First-principles data

*Pt(CH3)2(CO)2 + *H → *Pt(CH3)(CO)2 + *CH4 on Pt(111) | rev-vdW-DF2 | Pt-C bond length in the transition state (breaking bond) 2.30 angstrom | transition-state C–H distance for the bond being formed 1.54 angstrom | magnitude of the imaginary vibrational wavenumber at the saddle point, slab kept rigid 1149 cm-1 | net Bader charge of the adsorbate at the transition state 0.12 e | ZPE correction to the forward barrier -0.02 eV